Simulation summary

rock-salt NbC (Fm-3m), Ba substituting for Nb, 1 in 16 by LAK (remark: doubtful: it includes the strain energy of another functional's geometry) -> substitution energy E_sub 8.00 eV
Zn4SeTe3 (P-43m), P substituting for Se, 1 in 4 by r2SCAN+D3(BJ) (remark: doubtful) -> substitution energy E_sub 1.64 eV
YTl2BiS4 (P2/m), Pb on the Bi site, on 1 of 4 sublattice sites by r2SCAN -> substitution energy E_sub 0.45 eV
TiCu2Al (Fm-3m), V substituting for Ti, 1 in 8 by PBEsol -> substitution energy E_sub 1.24 eV
Be2Cl3I (Cm), Cu substituting for Be, 1 in 12 by r2SCAN+D3(BJ) -> substitution energy E_sub 2.85 eV
Sr3Ga3Ge2TaO14 (P321), Al on the Ge site, on 1 of 4 sublattice sites by PBEsol -> substitution energy E_sub -0.42 eV
Zr2MoSi2 (P4/mbm), In substituting for Si, 1 in 12 by MS-B86bl (remark: doubtful: it includes the strain energy of another functional's geometry) -> substitution energy E_sub 2.29 eV
D022 VAl3 (I4/mmm), Hg substituting for Al (site 2 of 2), 1 in 27 by PET-MAD-S 1.6 (machine-learned potential) -> substitution energy E_sub 1.48 eV
NiAs-type PtSn (P63/mmc), Na substituting for Sn, 1 in 16 by r2SCAN+D3(BJ)-ATM -> substitution energy E_sub 0.82 eV
Ti2IrNiCu2Al2 (P-4m2), Cd substituting for Cu (site 1 of 2), 1 in 8 by r2SCAN -> substitution energy E_sub 1.36 eV
Rb5AgAs2 (R-3m), Sn substituting for As, 1 in 8 by r2SCAN -> substitution energy E_sub 1.47 eV
AgAl5 (P4/mmm), Sn on the Al site (site 1 of 3), on 1 of 20 sublattice sites by r2SCAN -> substitution energy E_sub 0.95 eV
Pt2AuZn7 (P3m1), Al on the Pt site (8-fold site), on 1 of 6 sublattice sites by PET-OMat-S (machine-learned potential) -> substitution energy E_sub 1.47 eV
HfW3C4 (P-1), Zr on the W site (site 2 of 2), on 1 of 12 sublattice sites by PET-OMat-S (machine-learned potential) -> substitution energy E_sub -2.92 eV
Co2Al5 (P6_3/mmc), Re on the Co site (12-fold site), on 1 of 8 sublattice sites by HSE06 (remark: doubtful: it includes the strain energy of another functional's geometry) -> substitution energy E_sub 0.49 eV
Y6In2CO (Fm-3m), B on the O site, on 1 of 4 sublattice sites by HSE06 -> substitution energy E_sub 5.59 eV
beta-molybdenum digermanide, Fe on the Ge site, on 1 of 18 sublattice sites by r2SCAN -> substitution energy E_sub 1.09 eV
Ni3In2Se2 (R-3m), S substituting for Se, 1 in 8 by SG4 -> substitution energy E_sub -0.32 eV
ordered YSc0.5Al0.5N2 (C2/m), La on the Y site, on 1 of 8 sublattice sites by BEEF-vdW (remark: doubtful: it includes the strain energy of another functional's geometry) -> substitution energy E_sub 1.31 eV
Sr3MgAl8 (R3m), Tl on the Al site (site 2 of 4), on 1 of 32 sublattice sites by OFR2 (remark: doubtful: it includes the strain energy of another functional's geometry) -> substitution energy E_sub 0.20 eV
BaSr2Cu (R3m), Na on the Sr site (site 1 of 2), on 1 of 14 sublattice sites by HSE06 -> substitution energy E_sub 0.54 eV
TaMoS3Se (P1), Cr on the Mo site (next to 3 S and 3 Se), on 1 of 4 sublattice sites by MACE-MPA-0 (machine-learned potential) (remark: doubtful: it includes the strain energy of another functional's geometry) -> substitution energy E_sub 0.80 eV
HfCo5 (F-43m), Cu on the Co site (16-fold site), on 1 of 20 sublattice sites by r2SCAN (remark: doubtful: it includes the strain energy of another functional's geometry) -> substitution energy E_sub 0.13 eV
V2MoCr (Fm-3m), Mn on the Mo site, on 1 of 8 sublattice sites by PET-OMat-S (machine-learned potential) -> substitution energy E_sub -0.34 eV